{"formula": "Cu substituting for Ni at the Σ9 (221)[1-10] symmetric tilt grain boundary in CsCl-type NiAl", "case": "substituting on the most open Ni site, one solute atom per 0.74 nm²", "xc": "r2SCAN", "remark": "not checked against measurements", "segregation energy from a substitutional site in bulk NiAl (negative if bound) [eV]": -0.14}